Computed values

AlAs (space group F-43m) doped with 6.8×10²⁰ cm⁻³ S occupying 3.12% of the As sublattice (non-SOC calculation, ordered array of neutral impurities, host at its undoped r2SCAN lattice constants) was studied in r2SCAN (remark: not checked against measurements), where its free-electron density normalized to the dopant density (n/N$_{dop}$) equals 1.
An O atom (bonded to 1 In and 2 Ga; 3.33 Å from the defect) at an O vacancy with one H 2.7 Å away (charge -1; as H on metal; the missing O was bonded to 2 In and 1 Zn; the metals nearest to the vacant site are Zn at 1.7 Å, In at 1.7 Å, In at 2.3 Å, Zn at 3.2 Å and In at 3.3 Å) in low-density a-InGaZnO$_{4}$ (ρ = 5.53 g/cm³) was studied in LAK on r²SCAN geometries (remark: such values missed their lab check; a learned potential made the glass; metals trap two of the electrons, and in HSE06 such forms are almost never as stable as charge +1), where its C_Q(¹⁷O) equals 5.11 MHz.